DFT results

Compound & Symmetry & System & measured & Theory & Remark & Result \\
\hline
Ti2PtNiSi4 & Pm & (001) biaxial strain, ε = +1% & - & LDA & - & maximum distance from Ni to its first-shell neighbors 2.371 Å; strain perpendicular to the (001) plane -0.976 % \\
In3Al2BN6 & P31m & uniaxial [0001] strain of -0.5% & - & PBE & - & atomic volume 12.3 Å3/atom \\
InAlCO & P6_3mc & - & - & PBEsol & - & Hill shear modulus 88.85 GPa; Hill Young's modulus E_H 226.0 GPa; C11 296.2 GPa; C12 94.47 GPa; C13 88.20 GPa \\
Bi2SbAsSe3Te3 & - & atomically thin sheet, biaxial strain ε_∥ = +2% & - & PBEsol & - & effective mass of electrons 0.09 m₀ \\
HfZrO4 & Cmmm & +0.8% uniaxial strain along [001] & - & GW (G0W0 from PBE) & - & computed energy gap 5.25 eV \\
Mg3Zn3TeS2Se3 & P31m & - & - & LDA & - & E_form -0.92 eV atom⁻¹ \\
hexagonal lanthanum oxide & - & uniaxial [1-100] strain of -1% & La2O3 (C-form, Ia-3): optical gap = 5.6 eV (film, onset of strong absorption, UV absorption edge) & PBE+D3 & - & computed direct band gap 3.987 eV \\
lanthanum aluminate (LaAlO3) & P3m1 & fixed GdAlO3 cell & unstrained LaAlO3 (perovskite, R-3c): band gap = 5.6 eV & r2SCANh & - & computed direct band gap 4.663 eV \\
Li2TiWO6 & P4/m & - & - & PBEsol & - & bulk modulus B 158 GPa \\
CsLuC2O6 & C2/c & uniaxial [100] strain of +2% & - & HSE06@PBE & - & computed energy gap 6.55 eV \\
zinc blende hafnium nitride & - & - & HfN (Fm-3m): density = 14 g/cm³ & PBEsol & - & volumetric mass density 11.13 g/cc; mean nearest-neighbour distance 2.105 Å; a-axis length 4.861 Å; closest interatomic contact involving hafnium 2.105 Å \\
PtRh2Ni3Al6 & Pmm2 & (100) biaxial strain, ε = +3% & - & PBE & - & near-Fermi-level density of states (DOS, window half-width ≈ 0.4 eV) 0.411 states/eV per atom \\
Ag3Sn4 & Amm2 & - & - & r2SCAN & - & E_form 0.17 eV atom⁻¹ \\
AlIn2N3 & C2/m & - & - & PET-OMAD-S (machine-learned potential) & doubtful: it includes the strain energy of another functional's geometry & E_form 0.04 eV atom⁻¹ \\
Mg3ZnO4 & P4/mmm & - & - & revPBE & - & computed direct band gap 3.973 eV \\
RuIr & P-6m2 & - & - & PBE & - & atomic volume 14.1 Å3/atom \\